Calculations on ruthenium atoms randomly occupying molybdenum lattice sites in Mo (Im-3m) (N_defects/N_sites = 6.0/100) with DFT (PBEsol) yield a density of states at the Fermi level of 0.77 states/(eV atom).

Calculations on diamond(100)-(2×1), with one H on each dimer atom, after adsorbing 1.0 HF per nm² (1.01 nm² cell) with r²SCAN+rVV10 (remark: a rebuilt layer, which a real surface needn't reach) yield a mean Bader charge (added H bonded to 1 C) of 0.00 e and a mean H-C bond length (added H bonded to 1 C) of 1.073 Å.

With LAK with a full core hole on r²SCAN geometries, we obtain for an O atom (of a hydroxyl; neighbours Ga at 2.01 Å (which has 5 O), In at 2.18 Å (6 O), In at 2.38 Å (6 O); H at 0.972 Å; 0.97 Å from the defect) at interstitial H (charge +1; as a hydroxyl; nearest metals Ga at 2.5 Å, In at 2.6 Å, In at 2.8 Å, In at 2.8 Å and In at 3.1 Å) in a-In–Ga–Zn–O with cation ratio In:Ga:Zn = 2:3:1 (1 eV line broadening, absolute energy scale set by the measured peak of ZnO) (remark: not checked against measurements; a learned potential made the glass) a peak cross-section of the O K-edge absorption (1st of 2 peaks) of 1.59 Mb and a peak cross-section of the O K-edge absorption (2nd of 2 peaks) of 0.86 Mb.

With RPBE//rev-vdW-DF2, we obtain for Si(CH3)3(OC(CH3)(CHC(CH3)(O)))* → acac* + Si(CH3)3* on Pt(111) (acac: acetylacetonate) an energy of the transition state relative to the gas-phase reactant of 2.14 eV.